First-principles data

non-crystalline In–Ga–Zn oxide with [In]:[Ga]:[Zn] = 2:1:3, O atom (bonded to 1 In, 1 Ga and 2 Zn; 3.67 Å from the defect) at interstitial H (charge -1; as a hydroxyl; nearest metals Zn at 2.3 Å, In at 2.5 Å, Zn at 2.6 Å, In at 2.8 Å and In at 2.8 Å) by HSE06 on r²SCAN geometries (remark: such values missed their lab check; a learned potential made the glass; it may ionize in a larger cell; metals trap two of the electrons, and in HSE06 such forms are almost never as stable as charge +1; the sign means little, as η is near 1) -> ¹⁷O C_Q 3.20 MHz
CH$_2$CH$_2$OH adsorbate on Mo(110) precovered with acetylacetonate (acac) at an areal density of 2.3 nm⁻², 1.75 nm² cell, acac: acetylacetonate by rev-vdW-DF2 (remark: the layer has a lower arrangement that the search missed) -> smallest bond length between C of the adsorbate and Mo of the surface 2.38 angstrom, smallest bond length between H of the adsorbate and Mo of the surface 2.17 angstrom, smallest bond length between O of the adsorbate and Mo of the surface 2.23 angstrom, maximum C-H bond length within the adsorbate 1.13 angstrom, d(C–C) in the adsorbate 1.52 angstrom, d(C–O) in the adsorbate 1.47 angstrom
non-crystalline In–Ga–Zn oxide with [In]:[Ga]:[Zn] = 1:3:6, O atom (neighbours Ga at 1.82 Å (which has 4 O), Ga at 1.95 Å (5 O), In at 2.12 Å (6 O)), defect-free quenched configuration #6 by HSE06 ΔSCF on r²SCAN geometries (remark: not checked against measurements; a learned potential made the glass) -> O 1s chemical shift in binding energy, referenced to the average of all O sites in the defect-free film -0.25 eV
bare Ir(111), ordered monolayer of the sulfonic acid C6H6O3S (R-SO3H → RSO3* + ½ H2, R = phenyl), 5.24 molecules per nm², 2 per cell by rev-vdW-DF2 (remark: this kind of calculation missed its lab check; such changes were mostly too negative) -> work function change upon coating -3.53 eV
non-crystalline In–Ga–Zn oxide with [In]:[Ga]:[Zn] = 3:1:1, O atom (bonded to 3 In and 1 Zn at 1.97 to 2.21 Å), defect-free quenched configuration #7 by HSE06 on r²SCAN geometries (remark: such values missed their lab check; a learned potential made the glass) -> ¹⁷O C_Q 2.80 MHz
Mn-doped rocksalt ZnO with 8.33% of the cation sites substituted, 0 GPa, Zn$_{44}$Mn$_4$O$_{48}$ quasirandom supercell, single configuration by r2SCAN (remark: the same calculation in r2SCAN+rVV10 missed its lab check; a structure has almost no gap, so the k-mesh may be too coarse) -> energy relative to the wurtzite phase 188.7 meV per formula unit
3C-SiC (F$\bar{4}$3m, cubic), $\mathrm{Mn_{Si}}$ center, 3C polytype, charge -2, spin 5/2, about Td symmetry, nucleus: Mn with 4 C at 2.06 Å, part of the defect and with the most spin by PBEsol on HSE06 geometries (remark: not checked against measurements) -> manganese-55 quadrupolar coupling constant 0.00 MHz
gaseous Ni(CO)3(CNMe)⁻, doublet, in loosely held pieces, anion of: tricarbonyl(methyl isocyanide)nickel by ωB97X-D3(BJ) -> Hirshfeld charge on Ni -0.19 e, Hirshfeld spin population on the Ni atom 0.09
freestanding ($\bar{1}$11)-oriented monoclinic Hf$_{0.5}$Zr$_{0.5}$O$_2$ (P21/c) thin film with a thickness of 6 cation layers, alternating Hf/Zr cation planes, unpassivated, 2 Ga_Hf + 1 V_O per 44 Å² surface cell, dopants in the subsurface (second) cation layer by r²SCAN+rVV10 (remark: not checked against measurements; includes a move of the O vacancy to the surface; the k-mesh can miss a band edge) -> ionization energy of the surface near the dopants 6.76 eV, ionization energy at the surface far from the dopants 6.82 eV, electron affinity of the surface near the dopants 2.78 eV, electron affinity E$_{ea}$ of the film face away from the dopants 2.84 eV, theoretical bandgap energy (counting any surface states) 3.97 eV
bare W(110), C atom (bonded to H and 2 C, and to 3 W of the surface) of intact adsorbed tricarbonyl(1,3-cyclohexadiene)ruthenium, coverage 0.88 per nm² by RPBE ΔSCF on r²SCAN+rVV10 geometries (remark: not checked against measurements; partly dissociated, with a bond stretched by over 18%) -> core-level C 1s binding-energy shift (relative to C bonded to H, 2 C and Ru in gaseous Ru(chd)(CO)3, 1.43, 1.51 and 2.22 Å from its heavy neighbours, after adding the adsorbate-free surface's work function) -0.46 eV
pristine Si(100) in the p(2×2) asymmetric-dimer structure, one impact of a neutral 50 eV Kr atom, normal incidence, impact line 1.79 Å from a top Si atom and 0.84 Å from another Si atom 1.4 Å below the top, slab at 0 K by RPBE on r²SCAN geometries (remark: not checked against measurements; a longer run might end differently; not converged with the k-mesh; one trajectory, not a mean) -> net energy change of the relaxed slab plus any departed species at rest, relative to the pristine slab and the free projectile 8.22 eV
amorphous In-Zn-O with In:Zn = 1:3, O atom (bonded to 4 Zn; 2.98 Å from the defect) at an O vacancy (charge +2; the missing O was bonded to 1 In and 3 Zn; nearest metals Zn at 2.4 Å, In at 2.4 Å, Zn at 2.5 Å, Zn at 2.7 Å and Zn at 2.9 Å) by r2SCAN (remark: such values missed their lab check; a learned potential made the glass) -> ¹⁷O C_Q -1.80 MHz, asymmetry η$_Q$ of the quadrupole coupling tensor 0.78
fifth transition state in the aqueous cleavage of the Si-N bond of Si(NH2)2(OH)-NHSiH3 (a cluster model of silicon nitride) by acid hydrolysis with H3O⁺, 6 further explicit waters, etchant at 1 mol/L, associative path; at this point: H transfer by ωB97M-V/SMD//B3LYP-D4 -> Wiberg bond order between the central Si and the leaving N 0.60, IAO partial charge of the central Si 1.77 e, IAO charge on the leaving N -1.10 e
(0001) face of bare cobalt, ordered monolayer of the thiol C11H25NS (R-SH → RS* + ½ H2, R = 11-aminoundecyl), surface density 5.44 molecules per nm², 2 in each cell by rev-vdW-DF2 -> number of gauche defects in the chains 0 per cell, number of adsorbate–surface bonds averaged over the molecules 3 per molecule, average S(molecule)–Co(surface) bond distance 2.35 angstrom
substrate-free ZrO$_2$ film with a thickness of 8 cation layers, cut parallel to the (101) plane of the polar Pca21 crystal, P ∥ c, 2 × (O → 2 F) per face, 37 Å² cell by one-shot HSE06 on r²SCAN+rVV10 orbitals and geometries (remark: not checked against measurements; includes the effect of the field from its faces' net charge; the bare film is only metastable; it may have no barrier to the lower form; only metastable) -> energy of the exchange reaction between the bare film and HF, evolving H$_2$O, per O replaced by 2 F (negative if exothermic) -2.383 eV
substitutional Si on an Al site at the metastable Al-terminated θ-CuAl$_2$(001)/Ta-terminated WC-type TaN(0001) coincidence interface, most stable site, solute coverage 1 atom per 1.08 nm², 3:15 coincidence cell, 15° rotation, TaN strained 0.1% and -3.7% by r2SCAN (remark: an idealized interface, with no sites tried inside the TaN; the clean interface may be only metastable) -> d$_{min}$(Si-Cu) at the Si solute 2.22 angstrom, d$_{min}$(Si-Ta) at the Si solute 2.60 angstrom, d$_{min}$(Si-Al) at the Si solute 2.76 angstrom, Hirshfeld magnetic moment on the Si solute atom 0.00 Bohr magnetons, Voronoi volume of the Si solute 15.8 Å³